DFT results

| compound | space group | functional | remark | result |
|---|---|---|---|---|
| Au₂PtSe₄ | P2/m, No. 10 | r²SCAN+D4 | - | modulus of rigidity 19 GPa; tensile modulus 46 GPa |
| CuMgLu | P-62m, No. 189 | DFT-r2SCAN | - | bulk modulus B 69 GPa |
| Y2Ti3O9 | Pnma | DFT-HSE06 | - | calculated band-gap energy 3.88 eV |
| Cs2(N3)Br | I4/mmm | r²SCAN+rVV10 | - | modulus of rigidity 8 GPa; tensile modulus 21 GPa |
| Zr₃SiC₂N₂ | P6₃mc, No. 186 | DFT-r2SCAN | - | E_f -1.20 eV/atom |
| Sr7Sn10As12 | P2/m | DFT-PBEsol | - | E_f -0.63 eV/atom |
| WLiCsSe₄ | I-4, No. 82 | r²SCAN+rVV10 | - | density ρ 4.92 g/cm³; cohesive energy 4.00 eV/atom |
| PbSc₂YN | P4/mmm, No. 123 | DFT-r2SCAN | the magnetic order is undecided | maximum local moment m_max 0.05 Bohr magnetons; μ0M 0.03 T; Fermi-level spin polarization magnitude 4 %; magnetic energy difference ΔE = E_other − EFM (lowest-energy other order) 0.9 meV per magnetic atom |